DFT results

## SnGeZrF8 (space group Cm, monoclinic)
HSE06 hybrid DFT results
remark: doubtful: it includes the strain energy of another functional's geometry
energy of mixing from Ge2ZrF8 and Sn2ZrF8 in the C2/m structure: -3.699 meV/atom